Computed values

the loss of one H atom from adsorbed CH4 to the Mo(111) surface, leaving CH3* and H* was studied in RPBE//rev-vdW-DF2, where its saddle-point energy with respect to the gaseous reactant equals 0.89 eV.

the elementary step *N2H4 → 2 *NH2 on Rh(111) in the presence of 7.9 preadsorbed NH species per nm² (supercell area of 1.01 nm²) was studied in rev-vdW-DF2 (remark: this method missed its lab check on clean surfaces' barriers; the barrier may be too high, as the path starts above the reactants' lowest state; the layer rearranges into a higher form than its reference, and a lower one may exist; any barrier to entering the layer is left out), where its saddle-point energy with respect to the gaseous reactant equals 0.25 eV.

Within rev-vdW-DF2, the decomposition of adsorbed SiI3N(C(CH3)(NCH3))(CH3) to adsorbed N,N'-dimethylacetamidinate and adsorbed SiI3 over the Ni/Si-terminated (111) surface of NiSi (Me-amd: N,N'-dimethylacetamidinate) (remark: this method missed its lab check; a lower path, on which other bonds change too, may exist; only an estimate, as no saddle converged) is found to have a saddle-point energy with respect to the gaseous reactant of -0.48 eV.

Within optB88-vdW//rev-vdW-DF2, the reaction Si3H8* → SiH3SiH2* + SiH3* on Si-terminated C54-TiSi2(111) precovered with 10.3 Cl per nm² (1.36 nm² cell) (remark: the same calculation in rev-vdW-DF2 missed its lab check on clean surfaces' barriers; the layer has a lower arrangement that the search missed; the saddle has no imaginary mode on a rigid slab; the surface itself rearranges; counts from the reactant's rearranged layer; the top may be too high, as its layer is in a higher form than the reactant's; may include a further rebuilding of the surface) is found to have a saddle-point energy with respect to the gaseous reactant of 1.86 eV.

Within RPBE//rev-vdW-DF2, CH3CH2I* → CH2CH2I* + H* on Ru(0001) already carrying 5.9 × 10¹⁴ CH3/cm² (supercell area of 1.02 nm²) (remark: any barrier to entering the layer is left out; the saddle is mainly another motion than the bond's breaking; further bonds break past the saddle; the top lies below the separated reactants or products) is found to have a saddle-point energy with respect to the gaseous reactant of 0.32 eV.

Within optB88-vdW//rev-vdW-DF2, the reaction AlH(CH3)2* → Al(CH3)2* + H* on Al-terminated θ-CuAl2(001) precovered with 6.8 CH3 per nm² (supercell area of 1.46 nm²) (remark: the same calculation in rev-vdW-DF2 missed its lab check on clean surfaces' barriers; the barrier may be too high, as the path starts above the reactants' lowest state; the surface itself rearranges; the layer rearranges into a higher form than its reference, and a lower one may exist) is found to have a saddle-point energy with respect to the gaseous reactant of -0.19 eV and a ΔETS relative to the clean surface (gas-phase reference for both) of 0.95 eV.

Within RPBE//rev-vdW-DF2, Si3H8* → SiH3SiHSiH3* + H* on the Si-terminated tetragonal MoSi2(112) surface is found to have a saddle-point energy with respect to the gaseous reactant of 0.70 eV.

Within RPBE//rev-vdW-DF2, the reaction C6H6* → cyclo[CCHCHCHCHCH]* + H* on Si-terminated TiSi(210) (axes b < c < a) is found to have a saddle-point energy with respect to the gaseous reactant of 1.34 eV.

Within RPBE//rev-vdW-DF2, the reaction SiH3F* → SiH3* + F* on Si-terminated IrSi(011) (axes b < a < c) (remark: it probably has a faster way to split) is found to have a saddle-point energy with respect to the gaseous reactant of 0.73 eV.

the reaction Al(dmap)Cl2* → AlCl2* + dmap* on Al/Ni-terminated NiAl(110) (dmap: 1-dimethylamino-2-propoxide) was studied in r2SCAN+rVV10//rev-vdW-DF2 (remark: the same calculation in rev-vdW-DF2 missed its lab check; DFT didn't follow the whole path), where its saddle-point energy with respect to the gaseous reactant equals -0.59 eV.

Within RPBE//rev-vdW-DF2, the reaction cyclo[CH(CH3)CH2CH2CH2CH2]* → cyclo[C(CH3)CH2CH2CH2CH2]* + H* on Si-terminated PtSi(011) (axes b < a < c) (remark: further bonds break past the saddle) is found to have a saddle-point energy with respect to the gaseous reactant of 1.30 eV.

the reaction Ir(MeCp)(chd)* → Ir(cyclo[C(CH2)CHCHCHCH])(chd)* + H* on Ir(111) precovered with 5.0 O per nm² (1.61 nm² cell, chd: 1,3-cyclohexadiene) was studied in RPBE//rev-vdW-DF2 (remark: any barrier to entering the layer is left out), where its saddle-point energy with respect to the gaseous reactant equals 1.23 eV.

the surface reaction AlH2(Me-amd)(ads) → AlH2(ads) + Me-amd(ads) on Cu(111) (Me-amd: N,N'-dimethylacetamidinate) was studied in optB88-vdW//rev-vdW-DF2 (remark: the same calculation in rev-vdW-DF2 missed its lab check; DFT didn't follow the whole path; a reactant or product has no intact minimum), where its saddle-point energy with respect to the gaseous reactant equals -0.53 eV.

Within RPBE//rev-vdW-DF2, cleavage of a bond to I in SiI3N(C(CH3)(NCH3))(CH3)* forming SiI2N(C(CH3)(NCH3))(CH3)* and I* on CsCl-type RuSi(110) terminated by a mixed Ru/Si layer is found to have a saddle-point energy with respect to the gaseous reactant of 1.18 eV.

the reaction AlH3(N(CH3)3)* → AlH2(N(CH3)3)* + H* on Al/Sc-terminated Al3Sc(111) precovered with 10.3 Sc per nm² (supercell area of 1.16 nm²) was studied in r2SCAN+rVV10//rev-vdW-DF2 (remark: the same calculation in rev-vdW-DF2 missed its lab check on clean surfaces' barriers; the saddle has no imaginary mode on a rigid slab; may include the slab's own magnetism), where its saddle-point energy with respect to the gaseous reactant equals -2.83 eV.

the elementary step SiCl3N(C(CH3)(NCH3))(CH3)* → SiCl3* + Me-amd* on the silicon-terminated (111) surface of CoSi2 (Me-amd: N,N'-dimethylacetamidinate) was studied in rev-vdW-DF2 (remark: this method missed its lab check; only an estimate, as no saddle converged), where its saddle-point energy with respect to the gaseous reactant equals 0.21 eV.